At the ωB97M-V//ωB97X-D3(BJ) level, the gas-phase dissociation NEt3 → CH3CH2N(CH2CH2)CH2CH3 + H (parent molecule: triethylamine) (remark: not checked against measurements) shows a D_0 of 4.27 eV.